First-principles data

At the DFT (r2SCAN) level, potassium sodium zirconium selenide (K₂Na₂ZrSe₄) (C2/m) shows a density of 3.366 g/cm³, a mean distance to the nearest neighbour of 2.843 Å, a lattice constant a of 16.80 Å, a lattice constant b of 4.199 Å, a lattice constant c of 8.659 Å and a β of the conventional cell of 120.9 °.